DFT results

H4Mg2Ru (Cmcm) / G0W0@r2SCAN / smallest direct energy gap from single-shot GW with r²SCAN orbitals and eigenvalues: 3.00 eV / E_g,dir − E_g (G0W0 on r2SCAN): 0.97 eV
NaO6PbVZr (R3m), start: r²SCAN / G0W0@r2SCAN / smallest direct energy gap from single-shot GW with r²SCAN orbitals and eigenvalues: 3.34 eV / E_g,dir − E_g (G0W0 on r2SCAN): 0.00 eV